Simulation summary

| formula | space group | system | functional | remark | result |
|---|---|---|---|---|---|
| hydroxylated α-Al2O3(1-102), with 4.1 terminal OH and 4.1 bridging OH per nm² | - | ordered monolayer of the aminosilane C22H49NSi (O-H* + R-SiMe2(NMe2) → O-SiMe2R* + HNMe2, R = octadecyl), 2.74 molecules per nm², 2 per cell | optB88-vdW on rev-vdW-DF2 geometries | this kind of calculation missed its lab check; such changes were mostly too negative | surface-dipole contribution to the work function change on coating (vacuum-level step, no band bending) 0.15 eV |
| Pt at an Ni site in a-Ni60Nb40 | - | arithmetic mean over sites | RPBE on r²SCAN geometries | not checked against measurements; a learned potential made the glass; only 2 sites gave a value; sites were chosen for an easy hop of the host's atom | solute–vacancy binding energy for an adjacent Ni vacancy (positive = attraction) 0.18 eV; migration energy for exchange with a neighbouring Ni vacancy 0.27 eV |
| Ga-Zn-O in the amorphous phase (Ga:Zn at. ratio 2:1) | - | Zn atom (bonded to 5 O; to 4 O without the defect; 2.62 Å from the defect) (the higher in coupling of 2 such) at interstitial H (charge +1; as a hydroxyl; nearest metals Ga at 2.3 Å, Zn at 2.6 Å, Zn at 2.6 Å, Ga at 3.0 Å and Zn at 3.3 Å) | LAK on r²SCAN geometries | such values missed their lab check; a learned potential made the glass | C_Q (e²qQ/h) of ⁶⁷Zn 34.3 MHz |
| bare wurtzite ZnO(10-10) | - | reaction ZrCl4 → ZrCl3* + Cl* (dissociative adsorption), in-plane supercell area of 1.34 nm² | r²SCAN+rVV10 | - | change in the supercell dipole normal to the surface (positive outward), products adsorbed vs. before the step -0.20 e Å |
| gas-phase reaction Al(C2H5)(CH3O)2 + CH3OH → Al(CH3O)3 + C2H6 | - | - | PBE0-D3(BJ)//ωB97X-D3(BJ) | - | enthalpy of reaction at 298 K -129.7 kJ/mol |
| reaction SiH2I2* → SiHI2* + H* on Si-terminated tetragonal WSi2(112) precovered with 9.6 CO per nm² | - | in-plane cell area 1.24 nm² | harmonic transition-state theory on optB88-vdW//rev-vdW-DF2 | the same calculation in rev-vdW-DF2 missed its lab check on clean surfaces' barriers; the surface itself rearranges; the layer rearranges into a lower form than its reference; an adsorbed state may be short-lived; the layer has a lower arrangement that the search missed; counts from the reactant's rearranged layer; the search may have missed a lower arrangement of the layer; may include a further rebuilding of the surface; the layer is metastable; only an estimate, as no saddle converged | log10(k1/s⁻¹), forward step, T = 200 °C -10.3; log10(k1/s⁻¹), forward step, T = 300 °C -6.3; log10(k1/s⁻¹), forward step, T = 400 °C -3.5 |
| OH/H-terminated Ge(100)-(2×1) (one of each per dimer, all OH on the same side of the dimer row) | - | O atom (in HO4Ru; bonded to Ru, and to Ge of the surface) of reacted RuO4 (turned into HO4Ru (with H from the slab, on Ge)), θ = 0.78 nm⁻² | HSE06 ΔSCF on r²SCAN+rVV10 geometries | not checked against measurements; other products may be lower | O 1s XPS chemical shift referenced to the O atom bonded to Ru in the free RuO4 molecule -4.90 eV |
| AlN(10-10) with one OH on each surface Al atom and one H on each surface N atom | - | surface Al atom (bonded to 3 N, and to 2 F of the adsorbate; 1.6 Å below the adsorbate-free surface's top heavy atom) beside reacted WF6 (turned into F6OW (with O from the slab, on Al)), θ = 1.08 nm⁻² | r²SCAN ΔSCF on r²SCAN+rVV10 geometries | its lab check passed, but had no case like this; the surface is metastable, as it has a lower form; other products may be lower | Al 2p3/2 binding energy shift relative to the substrate peak 0.97 eV; initial-state contribution to the Al 2p3/2 core-level shift relative to the substrate peak 0.59 eV; screening component of the substrate-referenced aluminum 2p3/2 binding-energy shift 0.38 eV |
| In-Zn-O in the amorphous phase (In:Zn at. ratio 1:2) | - | O atom (bonded to 2 In and 2 Zn; 3.37 Å from the defect) at interstitial H (charge +1; as a hydroxyl; nearest metals In at 2.5 Å, In at 2.5 Å, In at 2.6 Å, In at 2.7 Å and In at 3.5 Å) | HSE06 on r²SCAN geometries | such values missed their lab check; a learned potential made the glass; includes a lasting rearrangement of the glass; the sign means little, as η is near 1 | C_Q (e²qQ/h) of ¹⁷O -1.99 MHz |
| amorphous In-Ga-Zn oxide (In:Ga:Zn = 2:1:3) | - | Zn atom (bonded to 4 O; 2.82 Å from the defect) at an O vacancy with one H 2.6 Å away (charge -1; as H on metal; the missing O was bonded to 3 In and 1 Zn; the metals nearest to the vacant site are In at 1.8 Å, Zn at 2.3 Å, In at 2.3 Å, In at 2.6 Å and Zn at 2.8 Å) | LAK on r²SCAN geometries | such values missed their lab check; a learned potential made the glass; it may ionize in a larger cell; metals trap two of the electrons, and in HSE06 such forms are almost never as stable as charge +1 | C_Q (e²qQ/h) of ⁶⁷Zn 19.6 MHz |
| alpha-quartz silicon dioxide | No. 154 | arsenic-for-silicon substitution adjacent to a carbon-for-oxygen substitution, total magnetic moment 0 μB for q = -1 and 1 μB for q = -2, metastable configuration at q = -1 | HSE06 hybrid DFT | it has rearranged away from the named sites; one charge is never the lowest (negative U); the pair isn't bound at some charges; from an extrapolated curve; such values missed their lab check | Franck–Condon shift dFC in charge state -2, from the geometry of charge state -1 2.98 eV; HR factor, q = -2, starting at the q = -1 geometry 96 |
| m-zirconium oxide | - | niobium-for-zirconium substitution adjacent to an oxygen vacancy defect, charge -1, spin 1, on the O site with 4 Zr at a mean 2.21 Å, about C1 symmetry, nucleus: Nb with 6 O at 2.12 to 2.27 Å, part of the defect and with the most spin | HSE06 hybrid DFT | transition-metal guests' couplings missed their lab check; much of the isotropic part may be the PAW potential's error; the PAW potential put a test molecule's isotropic part far off; the orbital term is left out, and may be large | ⁹³Nb Fermi contact hyperfine coupling a_iso -179 MHz |